Computed values

CO-precovered Ir(111) (7.8 CO per nm²) with adsorbed CH2CO, simulation cell of 1.03 nm² in the surface plane by rev-vdW-DF2 (remark: the layer rearranges into a higher form than its reference, and a lower one may exist) -> net Bader charge on the adsorbate -0.22 e, work function change on adsorption 0.01 eV, highest harmonic wavenumber of the adsorbate 3021 cm-1
the gas-phase reaction Ge(OEt)4 → Ge(OH)(OEt)3 + C2H4 by ωB97M-V//PBE0-D3(BJ) (remark: not checked against measurements) -> reaction enthalpy at 298 K 58.1 kJ/mol, Gibbs energy of reaction at 298 K and 1 bar 3 kJ/mol, Gibbs energy of reaction at 500 K and 1 bar -36 kJ/mol, Gibbs energy of reaction at 700 K and 1 bar -75 kJ/mol
amorphous Al2O3 with 7.2 OH per nm², reaction O-H* + MoO2Cl2 → O-MoO2Cl* + HCl at a full inhibitor layer of dichlorodimethylsilane (bound by SiMe2Cl2 + H* → SiC2H6Cl* + HCl; 3.6 per nm²), 1.11 nm² cell, gas at 10 Pa by transition-state theory on r²SCAN+rVV10 (remark: not checked against measurements; one patch of a glass that a learned potential made; the slab has a lower form; with estimated vibrations) -> log10 of the prefactor of the reaction from the adsorbed state in s⁻¹ (400 °C) 12.4, log10 of the rate constant of the reaction from the adsorbed state in s⁻¹ (400 °C) -5.4
BF3 adsorbed on bare TiSi2(001), Strukturbericht type C54, not dissociated, surface concentration 0.64E14 cm-2 by rev-vdW-DF2 (remark: not checked against measurements; the thin slab distorts; the surface is metastable, as it has a lower form) -> adsorption energy (negative if bound) -1.04 eV
an interstitial H2 molecule in amorphous In-Ga-Zn oxide (In:Ga:Zn = 2:1:1), mean over sites beside voids, Fermi level at the conduction band minimum, against H2 gas by HSE06 (relaxed in HSE06) (remark: a learned potential made the glass; not checked against measurements) -> formation energy (charge 0, where H2 stays whole) 0.26 eV
fcc Ir(111) / D023 Al3Zr(114) junction, stacking from bottom to top, 28:3 coincidence cell, strain ≤ 1.4%, close-packed rows rotated by 13° from one crystal to the next by RPBE (remark: the same calculation in r2SCAN missed its lab check; an idealized interface) -> work of adhesion (between the lower Ir and the upper Al3Zr) 3.52 J/m²
amorphous In-Zn oxide (In:Zn = 1:5), Zn atom (bonded to 4 O at 1.96 to 2.09 Å), defect-free, quenched sample 2 by HSE06 on r²SCAN geometries (remark: such values missed their lab check; a learned potential made the glass) -> quadrupole coupling C_Q of ⁶⁷Zn 19.5 MHz
cleavage of the B–O bond in the borosilicate glass model cluster B(OH)F-OSi(OH)3 by aqueous HF, 3 added explicit waters, c(etchant) = 1 mol/L, associative path instead of the lowest path located by LC-ωPBE-D3(BJ)/SMD//B3LYP-D4 (remark: this method missed its lab check) -> Gibbs energy barrier at 25 °C (largest rise from the reactants or any minimum reached first) 59.6 kJ/mol